Computed values

Within DFT-r2SCAN, a neutral O vacancy in Ag5In2O6 (P-31m, No. 162) (O-rich) is found to have an E_form of 1.25 eV. Within r2SCAN+rVV10, a neutral Sb vacancy in MgSb2Te4 (R-3m, No. 166) (Sb-rich) is found to have an E_form of 0.85 eV. Within DFT-r2SCAN, a neutral O vacancy in Ba2MoO4 (I4/mmm, No. 139) (O-rich) is found to have an E_form of 5.37 eV. Within DFT-r2SCAN, a neutral Sr vacancy in SrAgP (P63/mmc) (Sr-rich) is found to have an E_form of 2.85 eV. Within DFT-r2SCAN, a neutral N vacancy in WC-type niobium(III) nitride (N-rich) is found to have an E_form of 4.69 eV. Within DFT-r2SCAN, a neutral O vacancy in Y2ZrO5 (Pnma, No. 62) (O-rich) is found to have an E_form of 6.51 eV. A neutral O vacancy in Gd3Y5O12 (P1, No. 1) (O-rich) was studied in DFT-r2SCAN, where its E_form equals 6.89 eV. A neutral Ga vacancy in Ca2AgGa7 (P-4m2, No. 115) (Ga-rich) was studied in DFT-r2SCAN, where its E_form equals 0.63 eV.